Calculated properties

Compound; Symmetry; System; Method; Remark; Result
Gd8MnAl7O24; P-1; -; r²SCAN; -; "density 7.43 g/cc; formation energy with respect to competing phases 15 meV/atom; crystal binding energy relative to isolated atoms 6.71 eV atom⁻¹"
Bi3NbO7; C2221; Mg on Bi's site; the study of a defect (r2SCAN, against HSE06's band edges); -; defect formation energy for a midgap Fermi level, minimized over the allowed atomic chemical potentials -0.01 eV
VCr2Si6; C222; -; r²SCAN; 62% if the elements aren't told apart; largest {hkl} Wulff area fraction 38 %
BeCdGe2P4; I-4; -; r2SCAN+rVV10; -; formation enthalpy -0.2 eV atom⁻¹